Ta2Co4RhIr (No. 123)
functional: r2SCAN
self-consistent r2SCAN anisotropy field: 29.6 T
dimensionless magnetic hardness calculated self-consistently with r²SCAN: 6.19
self-consistent r2SCAN energy-product limit: 30 kJ/m³
magnetization μ_0M (r2SCAN): 0.39 T

MnIrP (No. 62)
functional: r2SCAN
self-consistent r2SCAN anisotropy field: 1.3 T
dimensionless magnetic hardness calculated self-consistently with r²SCAN: 0.80
self-consistent r2SCAN energy-product limit: 200 kJ/m³
magnetization μ_0M (r2SCAN): 1.00 T

YCo4Ni (P6/mmm)
functional: r2SCAN
self-consistent r2SCAN anisotropy field: 12.6 T
dimensionless magnetic hardness calculated self-consistently with r²SCAN: 2.55
self-consistent r2SCAN energy-product limit: 186 kJ/m³
magnetization μ_0M (r2SCAN): 0.97 T